DFT results

[LDA] WMo2 (P-3m1), (10-10) surface, 7.6 Å film: average nearest-neighbor distance = 2.556 Å, distance between the top and bottom atomic planes of the slab = 6.038 Å, shortest interatomic distance d_min = 2.520 Å
[MACE-MPA-0 (machine-learned potential)] Fe2PtPd (Pmmm): lowest optical phonon frequency at Γ (imaginary shown as negative) = 92.89 cm-1
[PBE+D3(BJ)] BaSr3F8 (R-3m): theoretical largest gap near EF = 6.916 eV, theoretical energy gap between occupied and unoccupied states = 6.916 eV
[PBEsol] bismuth oxychloride, two-dimensional crystal: CBM depth below vacuum = 4.64 eV
[r2SCAN+rVV10] palladium monosilicide (P213), Ge_Si, 1 out of 16: electronic density of states near the Fermi level (within about 0.4 eV) = 0.349 states/eV per atom
[PET-MAD-S 1.6 (machine-learned potential)] Au4PbSiP4 (Amm2): volume = 20.3 Å³/atom
[PBE] Hf2Ti2NbC4N (Imm2) (remark: doubtful: it includes the strain energy of another functional's geometry): mixing enthalpy with respect to Imm2 Hf2Ti2NbN5 and Imm2 Hf2Ti2NbC5 = -39.56 meV/atom
[PBE+D3(BJ)] cesium iodide (Fm-3m), (110) face, t_film = 8.1 Å: IP = 4.98 eV [measured: CsI (Pm-3m): ionisation energy = 6.45 eV (photoelectric threshold)]